Calculated properties

monoclinic Hf2Te(001) with a cubic MgAg(100) overlayer by r²SCAN+rVV10 -> work of separation 1.28 J/m², shortest distance across 2.75 Å, contact potential 0.793 eV
film of Mo(110) on brookite-type TiO2(110) by r²SCAN+rVV10 -> spacing 1.88 Å
L-Mg2NF(001) with a cubic Cu3Au(100) overlayer by r²SCAN+rVV10 with HSE06 band edges (remark: this method failed a lab check: a barrier's change between two metals on one substrate) -> electron barrier 1.52 eV, hole barrier 2.16 eV
cubic GaN(111)A with a trigonal PtSe2(0001) overlayer by r²SCAN+rVV10 -> shortest distance across 1.81 Å, interface dipole 0.0813 eV
YFe4Si2 (Pnnm) by r2SCAN -> smallest cell that fits Si(111) within 2% 154 Å², strain at the best simple match to Si(111) 2.1 %
Im-3m V(110) on F-43m CuBr(100) by r²SCAN+rVV10 with HSE06 band edges (remark: this method failed a lab check: a barrier's change between two metals on one substrate) -> electron barrier 1.27 eV, hole barrier 0.917 eV
Zr2Nb2C3 (C2/m), (001) surface by r2SCAN -> work function 3.6 eV
orthorhombic SnS(100) with a cubic ScB12(111) overlayer by r²SCAN+rVV10 (remark: this method failed a lab check: work of separation) -> work of separation 1.12 J/m²
cubic Si(111)/orthorhombic AlTaO4(010) by r²SCAN+rVV10 with HSE06 band edges -> valence offset (film less substrate) 3.79 eV, conduction offset (film less substrate) -0.0752 eV
sulvanite-type Cu3VSe4(100) with a trigonal Sm2O2Se(01-11) overlayer by r²SCAN+rVV10 -> shortest distance across 2.43 Å
Ruddlesden-Popper Ca3Ti2O7(100)/orthorhombic CaTiO3(010) by r²SCAN+rVV10 with HSE06 band edges -> valence offset (film less substrate) -0.142 eV, conduction offset (film less substrate) -0.0359 eV
NaTl-type LiGa(111) with a bcc Mo(111) overlayer by r²SCAN+rVV10 -> work of separation 3.43 J/m², shortest distance across 2.62 Å, contact potential 0.877 eV
orthorhombic CrB(010) with a cubic NiAl(110) overlayer by r²SCAN+rVV10 -> work of separation 4.09 J/m², shortest distance across 2.04 Å, contact potential -0.162 eV
I4/mmm Sr4P2O(110) on Fm-3m PbSe(110), fit 2 by r²SCAN+rVV10 -> work of separation 0.981 J/m², shortest distance across 2.33 Å, interface dipole -2.36 eV
Ti2TaC2 (C2/c), partner: MgO(001), face: (1 0 -1) by r²SCAN+rVV10 -> work of adhesion to MgO(001) by r2SCAN+rVV10 2.30 J/m²
TiMo5 (C2/m), (201) surface by r2SCAN -> work function 3.7 eV
P63/mmc Mg(10-10) on Pnma ZrPtGe(001), fit 2 by r²SCAN+rVV10 -> work of separation 2.79 J/m², shortest distance across 2.51 Å, contact potential -1.09 eV
W0.5Mo0.5S2/ZrSeS vdW heterojunction by r²SCAN+rVV10 with HSE06 band edges -> electron barrier from the lower sheet into the upper 0.828 eV
cubic CuCl(110) with a hexagonal HfB2(10-11) overlayer by r²SCAN+rVV10 (remark: this method failed a lab check: work of separation) -> work of separation 1.44 J/m²
GaAs0.4375Sb0.5625/Al0.4375Ga0.5625As0.5Sb0.5 on InAs(001) by HSE06 with spin–orbit coupling -> electron barrier from the first layer into the second 0.409 eV, hole barrier from the first layer into the second 0.250 eV, calculated first layer's gap 0.287 eV, calculated second layer's gap 0.947 eV
interface of Cd0.8125Zn0.1875Se with Hg0.125Cd0.8125Mg0.0625S0.9375Se0.0625 grown on InP(001) by HSE06 with spin–orbit coupling -> electron barrier from the first layer into the second -0.0767 eV, hole barrier from the first layer into the second 0.479 eV, calculated first layer's gap 1.46 eV, calculated second layer's gap 1.86 eV
F-43m AlAs(110) on Fm-3m CaO(100) by r²SCAN+rVV10 -> work of separation 0.749 J/m², shortest distance across 1.83 Å, interface dipole 2.94 eV
cubic InP(111)B with a cubic Na2Se(111) overlayer, coincidence cell 2 by r²SCAN+rVV10 -> work of separation 0.730 J/m², shortest distance across 2.65 Å, interface dipole -1.85 eV
MgPSe3/InSe vdW heterojunction by r²SCAN+rVV10 -> binding energy 11.5 meV/Å², spacing 3.52 Å, interface dipole -0.0500 eV